The (11-20) surface of Cr3N in P6322 (11.5 Å film) was studied in HSE06 hybrid DFT (remark: doubtful: it includes the strain energy of another functional's geometry), where its surface energy equals 2.7 J/m2.
The (101) surface of ThCr2Si2-type BaRu2As2 in I4/mmm (11.8 Å film) was studied in r2SCAN+rVV10 (remark: doubtful: it includes the strain energy of another functional's geometry), where its surface energy equals 1.5 J/m2.
The (101) surface of BaTb2PdO5 in P4/mbm (4.3 Å film) was studied in SevenNet-l3i5 (machine-learned potential), where its surface energy equals 1.0 J/m2.
Within HSE06 hybrid DFT, a (10-10) slab of Ca3PtAl3Sn2 in #189 (6.3-Å-thick slab) (remark: doubtful: it includes the strain energy of another functional's geometry) is found to have a surface energy of 0.9 J/m2.
Within r2SCAN+SOC, a (101) slab of PtPd3Au2 in #123 (13.6-Å-thick slab) is found to have a surface energy of 1.6 J/m2.
The (101) surface of MoFe4 in I4/m (7.9 Å film) was studied in r2SCAN meta-GGA (remark: doubtful), where its surface energy equals 2.8 J/m2.
A (110) slab of Na3BiO4 in #13 (8.5-Å-thick slab) was studied in r2SCAN+D3(BJ) (remark: doubtful: it includes the strain energy of another functional's geometry), where its surface energy equals 1.6 J/m2.
A (010) slab of SrSn5 in #71 (13.9-Å-thick slab) was studied in DFT-LDA (remark: doubtful: it includes the strain energy of another functional's geometry), where its surface energy equals 0.8 J/m2.
A (001) slab of W2Cr in #63 (10.9-Å-thick slab) was studied in MACE-MPA-0 (machine-learned potential), where its surface energy equals 3.0 J/m2.
The (010) surface of ErPt in Pnma (4.4 Å film) was studied in DFT (PBEsol), where its surface energy equals 1.3 J/m2.
A (100) slab of Fr2MgF4 in #139 (10.5-Å-thick slab) was studied in HSE06 hybrid DFT, where its surface energy equals 0.3 J/m2.
The (100) surface of Li2PtF6 in P42/mnm (4.6 Å film) was studied in HISS (remark: doubtful: it includes the strain energy of another functional's geometry), where its surface energy equals 1.2 J/m2.
Within r2SCAN meta-GGA, a (11-20) slab of K4HgP2 in #166 (11.2-Å-thick slab) is found to have a surface energy of 0.3 J/m2.
Within r2SCAN+rVV10, the (11-20) surface of MgLa2MnO6 in R-3 (5.5 Å film) (remark: doubtful: it includes the strain energy of another functional's geometry) is found to have a surface energy of 1.5 J/m2.
Within DFT (PBEsol), a (110) slab of Ta2S3 in #11 (5.7-Å-thick slab) is found to have a surface energy of 0.5 J/m2.
Within DFT (PBEsol), a (100) slab of PdSeI2 in #2 (12.3-Å-thick slab) is found to have a surface energy of 0.3 J/m2.